Simulation summary

NOZr$_{3}$ in R$\bar{3}$, +1.12% [1$\bar{1}$00]/[0001] shear strain by DFT-r2SCAN -> density of states within about 0.2 eV of the Fermi level 0.459 states/eV per atom, energy relative to the unstrained cell 0.621 meV/atom, shear stress 1.224 GPa
Ag$_{2}$Cu$_{2}$Pt$_{3}$ in C2/m by DFT (LDA) -> density of states within about 0.2 eV of the Fermi level 0.500 states/eV per atom